{"compound": "Hf2ZrSe3Te3", "space_group": "P3m1", "system": "neutral Hf vacancy (site 2 of 2), 36-atom cell, from the pure elements", "method": "PBE+D3(BJ)", "E_form [eV]": 4.68}
{"compound": "Mn3P2 (manganese(II) phosphide)", "space_group": "C2/m", "system": "neutral P monovacancy (7-fold site), P-rich case, periodic cell with 30 atoms", "method": "PET-OMat-S (machine-learned potential)", "E_form [eV]": 2.40}
{"compound": "TaW2MoN4", "space_group": "P3m1", "system": "neutral Mo antisite on the W site (site 1 of 2), pure-element reservoirs, 32-atom supercell", "method": "PET-MAD-S 1.6 (machine-learned potential)", "E_form [eV]": -0.29}
{"compound": "MoSiC2", "space_group": "P6_3mc", "system": "neutral C antisite on the Si site, pure-element reservoirs, 32-atom supercell", "method": "GGA-PBE", "E_form [eV]": 3.44}
{"compound": "Pb3STe2", "space_group": "I4/mmm", "system": "neutral Pb vacancy (next to 4 S and 2 Te), 30-atom cell, from the pure elements", "method": "r²SCAN", "remark": "doubtful: it includes the strain energy of another functional's geometry", "E_form [eV]": 1.52}
{"compound": "Mg3Zn2O5", "space_group": "I4/mmm", "system": "neutral Zn vacancy, 50-atom cell, from the pure elements", "method": "rVV10", "remark": "doubtful: it includes the strain energy of another functional's geometry", "E_form [eV]": 3.77}
{"compound": "GaAlP2", "space_group": "Cm", "system": "neutral Al antisite on the Ga site (site 2 of 2), pure-element reservoirs, 32-atom supercell", "method": "PET-OMat-S+D3(BJ) (machine-learned potential)", "E_form [eV]": -0.35}
{"compound": "TaWMoN3", "space_group": "P3m1", "system": "neutral N monovacancy (next to 3 Ta and 3 W), pure-element reservoirs, 24-atom supercell", "method": "PET-OMat-S (machine-learned potential)", "E_form [eV]": 1.93}
{"compound": "chalcopyrite magnesium silicon arsenide", "system": "neutral Si antisite on the Mg site, pure-element reservoirs, 32-atom supercell", "method": "WC", "remark": "doubtful: it includes the strain energy of another functional's geometry", "E_form [eV]": 2.51}
{"compound": "Ru3RhAl4", "space_group": "Im-3m", "system": "neutral Al antisite on the Rh site, pure-element reservoirs, 32-atom supercell", "method": "PET-OMAD-S (machine-learned potential)", "E_form [eV]": 1.31}
{"compound": "stannite Cu2HgSiTe4", "system": "neutral Hg monovacancy, pure-element reservoirs, 32-atom supercell", "method": "PET-OMAD-S (machine-learned potential)", "E_form [eV]": 0.72}
{"compound": "Co7Al9", "space_group": "Pm-3m", "system": "neutral Al antisite on the Co site (site 2 of 3), Co-rich case, periodic cell with 32 atoms", "method": "optB86b-vdW", "remark": "doubtful: it includes the strain energy of another functional's geometry", "E_form [eV]": 2.44}
{"compound": "In2GaSb3", "space_group": "P3m1", "system": "neutral Sb antisite on the In site (site 1 of 2), biaxially strained by +2% in the (0001) plane ({111} in cubic notation), cell of 24 atoms, elemental reference states", "method": "GGA-PBEsol", "E_form [eV]": 1.31}
{"compound": "InGaZnO4 (IGZO)", "space_group": "Imma", "system": "neutral Zn antisite on the In site, pure-element reservoirs, 28-atom supercell", "method": "r²SCAN+D4", "E_form [eV]": 2.13}
{"compound": "MgZn2O3", "space_group": "Cm", "system": "neutral Mg antisite on the Zn site (site 3 of 4), pure-element reservoirs, 36-atom supercell", "method": "LDA", "remark": "doubtful: it includes the strain energy of another functional's geometry", "E_form [eV]": -2.19}
{"compound": "Bi5SbSeTe8", "space_group": "P1", "system": "neutral Se antisite on the Te site (site 6 of 8), pure-element reservoirs, 30-atom supercell", "method": "PBE+D3", "remark": "doubtful: it includes the strain energy of another functional's geometry", "E_form [eV]": -0.28}
{"compound": "SiO2 (silica)", "space_group": "C2", "system": "neutral O monovacancy (site 4 of 5), O-rich case, periodic cell with 24 atoms", "method": "r²SCAN", "remark": "doubtful: it includes the strain energy of another functional's geometry", "E_form [eV]": 6.15}
{"compound": "W2SSe3", "space_group": "P-1", "system": "neutral Se monovacancy (site 3 of 3), pure-element reservoirs, 24-atom supercell", "method": "r²SCAN+D3(BJ)", "E_form [eV]": 3.12}
{"compound": "Na2AgCuO4", "space_group": "Pm", "system": "neutral Ag monovacancy, +0.5% biaxial strain in the (100) plane of the ordered structure, 32-atom supercell, referenced to the pure elements", "method": "GGA-PBE", "E_form [eV]": 3.49}
{"compound": "epsilon-hafnium dihydride", "space_group": "I4/mmm", "system": "neutral Hf self-interstitial, H-rich case, periodic cell with 24 atoms", "method": "GGA-PBE", "remark": "doubtful: it includes the strain energy of another functional's geometry", "E_form [eV]": 10.66}
{"compound": "Mg14AgSb", "space_group": "P-6m2", "system": "neutral Mg self-interstitial, pure-element reservoirs, 32-atom supercell", "method": "MACE-MPA-0 (machine-learned potential)", "E_form [eV]": 1.33}
{"compound": "LiTi3Se6", "space_group": "P-3m1", "system": "neutral Ti monovacancy (site 1 of 2), pure-element reservoirs, 30-atom supercell", "method": "rev-vdW-DF2", "remark": "doubtful: it includes the strain energy of another functional's geometry", "E_form [eV]": 4.28}
{"compound": "Al4SbAs3", "space_group": "P-42m", "system": "neutral Al monovacancy, +1.5% biaxial (001) strain, 64-atom supercell, elemental reference states", "method": "PET-OMat-S (machine-learned potential)", "E_form [eV]": 3.06}
{"compound": "Pt3TeS3Se2", "space_group": "Cm", "system": "neutral Se antisite on the S site (site 2 of 3), pure-element reservoirs, 27-atom supercell", "method": "PBE+D3(BJ)", "E_form [eV]": 0.07}